Formula & Symmetry & System & Theory & Remark & Result & measured \\
\hline
monoclinic GaIn4As5 & Cm, No. 8 & neutral In antisite on the As site (In(As)) (site 3 of 5), 30-atom cell, from the pure elements & AM05 & doubtful: it includes the strain energy of another functional's geometry & E_form 2.09 eV & - \\
orthorhombic InPt2Ba5 & Fmmm, No. 69 & neutral Ba vacancy (V(Ba)) (14-fold site), 32-atom cell & DFT-r2SCAN & - & density of electronic states g(E) within roughly 0.4 eV on either side of the Fermi level 0.681 states/eV per atom & - \\
tetragonal Al2AgNaSe4 & I-4, No. 82 & - & B1WC & - & cell volume per atom 24.9 Å3/atom & - \\
monoclinic Sb2STe2 & Pm, No. 6 & 2D sheet, 2 layers & HSE06+D3 & - & calculated band gap 0.77 eV & - \\
trigonal Y2CI2 & P-3m1, No. 164 & - & optB86b-vdW & - & calculated min. direct gap 0.839 eV & - \\
cubic GaTi3C & Pm-3m, No. 221 & neutral Ga vacancy (V(Ga)), 40-atom cell, from the pure elements & r2SCAN+SOC & - & E_form 4.01 eV & - \\
hexagonal Zn3Mg4 & P63/m, No. 176 & - & r2SCAN+D3(BJ)-ATM & - & cell volume per atom 17.7 Å3/atom & - \\
tetragonal BiIn & P4/nmm, No. 129 & - & optPBE-vdW & - & density of electronic states g(E) within roughly 0.4 eV on either side of the Fermi level 0.346 states/eV per atom & - \\
SrMgO2 & P3121 & - & SevenNet-0 (machine-learned potential) & - & second-order elastic constant C44 36.46 GPa; highest zone-center phonon frequency of the computed cell 610.7 cm-1; VRH Poisson's ratio 0.306; longitudinal acoustic velocity (polycrystalline average) 5.908 km s⁻¹; polycrystalline shear wave velocity 3.125 km s⁻¹; Debye temperature (elastic) 414.2 K & - \\
rhombohedral BiInSe2 & R-3m, No. 166 & (10-10) surface, 3.7 Å film & DFT-HSE06 & doubtful: it includes the strain energy of another functional's geometry & surface formation energy 0.37 J/m^2 & - \\
monoclinic Al7InN8 & Pm, No. 6 & C on the N site (C(N)) (site 2 of 8), 1 in 16 & MACE-MPA-0 (machine-learned potential) & - & substitution energy 3.26 eV & - \\
monoclinic Sr2P2O7 & C2/m, No. 12 & (110) surface, 17.0 Å film & DFT-r2SCAN & - & calculated band gap 4.97 eV & - \\
tetragonal Sr8Sb5Te & I-4, No. 82 & Ba on the Sr site (Ba(Sr)) (site 1 of 2), 1 in 16 & r2SCAN+SOC & doubtful: it includes the strain energy of another functional's geometry & substitution energy 0.00 eV & - \\
hexagonal LuFrS2 & P63/mmc, No. 194 & (11-20) surface, 4.0 Å film & DFT-HSE06 & - & E_vac − E_CBM 1.76 eV & - \\
Ti2TaNbAl10Hg2 & P4mm & middle pair & mBEEF & - & density of electronic states g(E) within roughly 0.4 eV on either side of the Fermi level 0.526 states/eV per atom & - \\
Sc4ZrNi5 & P4/mmm & (110) surface, 8.8 Å film & r2SCAN+rVV10 & - & surface formation energy 1.59 J/m^2 & - \\
Ag2GaAl6 & C2/m & neutral Ne interstitial, 27-atom cell, from the pure elements & DFT-HSE06 & doubtful: it includes the strain energy of another functional's geometry & E_form 3.83 eV & - \\
tetragonal CoRu2Sc3 & P4/mmm, No. 123 & (110) surface, 8.9 Å film & vdW-DF3-opt1 & - & calculated band gap 0.00 eV & - \\
tetragonal AuPt3Sr2As4 & P-4m2, No. 115 & neutral Sr antisite on the Au site (Sr(Au)), 40-atom cell & optB86b-vdW & - & density of electronic states g(E) within roughly 0.4 eV on either side of the Fermi level 0.360 states/eV per atom & - \\
tetragonal Cs3H2F & I4/mmm, No. 139 & (100) surface, 4.3 Å film & DFT-HSE06 & - & separation of the film's two opposite outermost atomic planes 2.619 Å; minimum interatomic distance 2.785 Å & - \\
cubic TaKO3 & - & - & DD-r2SCANH & - & calculated largest energy gap near the Fermi level 4.191 eV; calculated occupied-unoccupied gap 4.191 eV & band gap 3.5 eV (perovskite) \\
tetragonal TiS2 & I4/m, No. 87 & neutral Ti vacancy (V(Ti)), 36-atom cell & DFT-r2SCAN & - & mean radial shift ⟨Δr⟩ of the defect's first neighbours (negative if inward) 0.232 Å; max. displacement of host atoms 0.933 Å & - \\
AgSn2Sb & R-3m & (11-20) surface, 4.2 Å film & DFT-HSE06 & - & work function φ 4.50 eV & - \\
purple plague (Al2Au) & - & Si on the Al site (Si(Al)), 1 in 16 & DFT-PBEsol & - & substitution energy 0.71 eV & - \\